Computed values

We ran r2SCAN on ordered Sc₃.₅Ga₁.₅N in Cmmm, No. 65 and found that its number of electrons in occupied 3d states per Sc atom is 1.7, its occupied Sc 3d band centre relative to E_F is -2.20 eV, its number of electrons in occupied 4s states per Ga atom is 1.2, its occupied Ga 4s band centre relative to E_F is -6.49 eV, its number of electrons in occupied 4p states per Ga atom is 2.7 and its occupied Ga 4p band centre relative to E_F is -1.97 eV. We ran r2SCAN+rVV10 on NaMnUSe₄ in Imma, No. 74 and found that its number of electrons in occupied 3d states per Mn atom is 5.3, its occupied Mn 3d band centre relative to E_F is -3.27 eV, its number of electrons in occupied 6d states per U atom is 2.5, its number of electrons in occupied 5f states per U atom is 2.9, its occupied U 5f band centre relative to E_F is -1.07 eV and its number of electrons in occupied 4p states per Se atom is 4.6. When CaLaY₂In₄ in R3̄m, No. 166 is calculated with r2SCAN, the number of electrons in occupied 5d states per La atom is 2.4, the occupied La 5d band centre relative to E_F is -2.03 eV, the number of electrons in occupied 4f states per La atom is 0.1, the occupied La 4f band centre relative to E_F is -1.13 eV, the number of electrons in occupied 4d states per Y atom is 2.0 and the occupied Y 4d band centre relative to E_F is -1.94 eV. When CaLa₂IrO₆ in P2₁/c, No. 14 is calculated with r2SCAN, the number of electrons in occupied 5d states per La atom is 1.2, the DOS-weighted average of E − E_VBM over occupied La 5d states is -4.05 eV, the number of electrons in occupied 4f states per La atom is 0.2, the DOS-weighted average of E − E_VBM over occupied La 4f states is -2.99 eV, the number of electrons in occupied 5d states per Ir atom is 6.6 and the DOS-weighted average of E − E_VBM over occupied Ir 5d states is -3.47 eV.